Simulation summary

crystal; system; theory; remark; peak total electron-impact ionization cross section [Å²]
gaseous CHCl; name: chloromethylene; binary-encounter-Bethe (BEB) theory on G0W0 levels//ωB97X-D3(BJ); "this method missed its lab check; a ground state's spin is unsure"; 5.79
gaseous SiFBr; name: bromofluorosilylene; binary-encounter-Bethe (BEB) theory on G0W0 levels//ωB97X-D3(BJ); this method missed its lab check; 8.33